DFT results

Formula  Symmetry  Case  expt.  Method  Remark  Result
rock-salt ZnO  Fm-3m  (110) surface, 9.0 Å film  bulk ZnO (P63mc): band gap 3.37 eV (300 K)  DFT (r2SCAN)  -  computed direct gap Eg,dir 0.456 eV
Al4Ga2PAs2Sb3  Pm, #6  -  -  DFT (PBE)  -  E_form -0.28 eV atom⁻¹
LuNiP(110) surface  F-43m, #216  d_slab = 4.1 Å  -  DFT (PBEsol)  -  computed band gap 0.16 eV
W  -  (001) slab, approximately 14 Å thick  -  DFT (PBEsol)  -  computed band gap 0.00 eV
MgTiO3  -  two-dimensional structure  -  r2SCAN+D3(BJ)-ATM  -  IP 5.39 eV
InAlAsSb  R3m  (11-20) surface, 6.5 Å film  -  DFT (PBEsol)  -  surface energy γ 0.62 J/m2
GeSi3  R-3m, #166  Ge-site Sb (SbGe), 1 out of 8  -  DFT (PBE)  -  a-axis length 3.932 Å; length of lattice vector c 38.33 Å; average distance from the impurity site to the 4 nearest atoms 2.581 Å; change in average atomic volume 1.098 %
NbSe2  P6_3/mmc, #194  two-dimensional structure, 1L  -  PBE+D3(BJ)  -  electron work function 4.91 eV
Ti6C5N  C2/m, #12  -  -  DFT-LDA  without LO-TO splitting  ω_max(Γ) 746 cm-1
LaSbTe  -  (100) slab, approximately 9 Å thick, indexed in the unit cell of the ordered structure  -  DFT (PBE)  -  EA 4.19 eV
HfTiC(100) surface  Cmmm, #65  d_slab = 3.5 Å  -  DFT (PBE)  -  surface energy γ 2.20 J/m2
TaMo4(010) surface  Fmmm, #69  d_slab = 6.7 Å  -  DFT-LDA  -  mean nearest-neighbour (NN) spacing 2.666 Å; film thickness measured between the outermost atomic centers 4.635 Å; minimum nearest-neighbour distance 2.628 Å